HSE06+D3 gives C7H2N2S2F3 (P-1) a computed energy gap of 1.90 eV.
Experimentally, Ca3N2 (α, anti-bixbyite, Ia-3) has a band gap of 1.55 eV. HSE06 predicts that beta-calcium nitride has a computed Eg (direct) of 1.86 eV.
r2SCAN+rVV10 predicts that Cd2ZnTe2Se (Cmc2_1) has a computed energy gap of 1.32 eV.
r2SCAN gives the (30-31) surface of Nd2Al3Si (P6/mmm) a surface energy per unit area of 1.32 J m⁻².